## 4H-SiC, complex of Ga incorporated on the Si sublattice and Ga incorporated on the Si sublattice (Ga_Si–Ga_Si), 4H polytype, charge -1, spin 1/2, on the hexagonal site of Si and the hexagonal site of Si, about Cs symmetry, nucleus: Si with 4 C at 1.85 to 1.90 Å, 3.56 Å from the atom with the most spin, mean of 2 alike
DFT-HSE06 results
remark: the isotropic part lacks core polarization
isotropic hyperfine constant a(²⁹Si): 8.64 MHz
²⁹Si anisotropic hyperfine parameter b (with A∥ = a + 2b): -0.19 MHz

## diamond cubic Si, Bi-vacancy complex (Va_Si–Bi_Si), charge -1, spin 1, about C3v symmetry, nucleus: Si with 4 Si at 2.36 to 2.37 Å, 2.36 Å from the atom with the most spin, mean of 6 alike
r²SCAN on HSE06 geometries results
remark: the isotropic part lacks core polarization
isotropic hyperfine constant a(²⁹Si): -6.11 MHz
²⁹Si anisotropic hyperfine parameter b (with A∥ = a + 2b): -1.91 MHz